DFT results

Compound & Case & Method & Remark & Result \\
\hline
cation-codoped polar orthorhombic ZrO2 containing Ga (6.25% of cation sites) and Nb (6.25% of cation sites) & no applied stress, one SQS realization with cell contents Zr28Ga2Nb2O64 & r2SCAN+rVV10 & - & Bader charge of Ga (average) 2.02 e; Bader charge of Zr (average) 2.69 e; Bader charge of Nb (average) 2.88 e; Bader charge of O (average) -1.33 e \\
amorphous ternary oxide containing indium and gallium in a mole ratio of 1 to 2 & O atom (bonded to 3 Ga; 2.39 Å from the defect) at an O vacancy holding one H (charge -1; as H on metal; the missing O was bonded to 2 In and 2 Ga; nearest metals Ga at 1.9 Å, Ga at 2.4 Å, In at 2.5 Å, In at 2.6 Å and In at 2.7 Å) & r²SCAN & such values missed their lab check; a learned potential made the glass; metals trap two of the electrons, and in HSE06 such forms are almost never as stable as charge +1 & nuclear quadrupole coupling constant C_Q of ¹⁷O 3.09 MHz; asymmetry parameter of the nuclear quadrupole interaction 0.24 \\